Calculated properties

Task: estimate the LAK on r2SCAN geometries result for an O atom (bonded to 1 In, 1 Ga and 1 Zn; to 1 In, 1 Ga and 2 Zn without the defect; 2.75 Å from the defect) at an O vacancy holding one H (charge -1; as H on metal; the missing O was bonded to 1 In, 2 Ga and 1 Zn; nearest metals Zn at 1.6 Å, In at 2.0 Å, Ga at 2.3 Å, In at 3.2 Å and Ga at 3.4 Å) in amorphous InGaZnO4 of low density (5.24 g/cm³) (remark: such values missed their lab check; a learned potential made the glass; it may ionize in a larger cell; metals trap two of the electrons, and in HSE06 such forms are almost never as stable as charge +1).
Answer: ¹⁷O quadrupolar coupling constant C_Q 4.92 MHz